## Fe2PtMn3Ni2 in R3m
DFT-PBEsol results
remark: doubtful
crystal density: 10.89 g/cm^3
average nearest-neighbor distance: 2.434 angstrom
lattice parameter a: 2.525 angstrom
lattice constant c: 48.78 angstrom
mean distance d_avg of the 12 nearest atoms from the Pt site: 2.595 angstrom